AlScSe3 in Ama2, #40, electrons by HSE06 + spin-orbit coupling => peak τ-scaled power factor σS²/τ at 300 K 12 ×10¹⁰ W/(m K² s), peak τ-scaled power factor σS²/τ at 600 K 32 ×10¹⁰ W/(m K² s), peak τ-scaled power factor σS²/τ at 900 K 47 ×10¹⁰ W/(m K² s)
HgAl2S4 in Fd-3m, at 600 K by r2SCAN => cubic anharmonicity of the forces at classical thermal amplitudes as a percentage of the harmonic term 23, percentage contribution of four-phonon processes to the scattering of heat-carrying phonons 14, off-diagonal contribution to lattice thermal conductivity in percent 25
CoF6Pt in R-3, #148 by r2SCAN+U => maximum phonon wavenumber 635 1/cm, highest Γ-point LO phonon wavenumber 625 1/cm, phonon band center 304 1/cm, Debye characteristic temperature from the first moment of the phonon spectrum 584 K, largest gap in the phonon spectrum 170 1/cm, vibrational zero-point energy 56.6 meV/atom
vanadium(III) oxybromide in Pmmn, #59 by r2SCAN+U+rVV10 and HSE06 => highest longitudinal-optic (LO) polar mode frequency 713 1/cm
AlSe3Y in Ama2, #40 by r2SCAN and r2SCAN+rVV10 (remark: signs depend on the cell's orientation) => r33 (electronic contribution) 1.61 pm/V, r23 (electronic contribution) 0.01 pm/V, r51 (electronic contribution) -1.12 pm/V, r13 (electronic contribution) -1.12 pm/V, r42 (electronic contribution) 0.00 pm/V
ZnPd3O6 in Cmmm by r2SCAN (remark: without LO-TO splitting) => maximum zone-center phonon frequency (no LO-TO splitting) 732 1/cm
Bi2Ge3O9 in P63/m, #176, electrons by HSE06 + spin-orbit coupling => peak τ-scaled power factor σS²/τ at 300 K 11 ×10¹⁰ W/(m K² s), peak τ-scaled power factor σS²/τ at 600 K 22 ×10¹⁰ W/(m K² s), peak τ-scaled power factor σS²/τ at 900 K 28 ×10¹⁰ W/(m K² s)
huntite-type YAB, at 300 K by r2SCAN => median mean free path of heat carriers 19 nm, median speed of heat-carrying phonons 3.6 km/s, κ-weighted median phonon relaxation time 5.4 ps
In2MgP2 in P63/mmc, #194 by r2SCAN (remark: may be too low, without LO-TO splitting) => maximum phonon wavenumber 320 1/cm
La5OSi3 in I4/mcm, #140 by r2SCAN => bulk modulus (K) 56 GPa
AgF5Si in C2/c, #15 by r2SCAN => maximum phonon wavenumber 891 1/cm, highest Γ-point LO phonon wavenumber 891 1/cm, phonon band center 347 1/cm, Debye characteristic temperature from the first moment of the phonon spectrum 665 K, largest gap in the phonon spectrum 65 1/cm, vibrational zero-point energy 64.5 meV/atom
Mg3Si2Sr in C2/m, #12, electrons by HSE06 + spin-orbit coupling => Seebeck coefficient S at T = 300 K and doping concentration 1e+18 cm⁻³ 12 μV K⁻¹, Seebeck coefficient S at T = 300 K and doping concentration 1e+19 cm⁻³ 12 μV K⁻¹, Seebeck coefficient S at T = 300 K and doping concentration 1e+20 cm⁻³ 13 μV K⁻¹, Seebeck coefficient S at T = 300 K and doping concentration 1e+21 cm⁻³ 26 μV K⁻¹
La2O5Zn2 in Pnma, #62 by r2SCAN => highest longitudinal-optic (LO) polar mode frequency 593 1/cm
AsFMgSr in P4/nmm, #129, at 600 K by r2SCAN => κ_L 2.6 W/(m K), phonon thermal conductivity of the isotopically pure crystal 2.6 W/(m K), κ_ph with boundary scattering for 100 nm grains 2.1 W/(m K), lattice thermal diffusivity (D_lat) 1.3 mm²/s, volumetric heat capacity at constant volume 1.95 MJ/(m³ K), heat-capacity-weighted mean anharmonic linewidth relative to frequency (%) 4.1
O5PbTi2 in Pmmn, #59, holes by r2SCAN + spin-orbit coupling => Seebeck coefficient S at T = 300 K and doping concentration 1e+18 cm⁻³ 624 μV K⁻¹, Seebeck coefficient S at T = 300 K and doping concentration 1e+19 cm⁻³ 426 μV K⁻¹, Seebeck coefficient S at T = 300 K and doping concentration 1e+20 cm⁻³ 235 μV K⁻¹, Seebeck coefficient S at T = 300 K and doping concentration 1e+21 cm⁻³ 80 μV K⁻¹
CrCl3 in C2/m, at 300 K by r2SCAN+U+rVV10 => median group velocity v_g of the heat carriers in the most thermally resistive direction 1.5 km/s, median phonon lifetime (heat-carrying modes, minimum-κ direction) 17 ps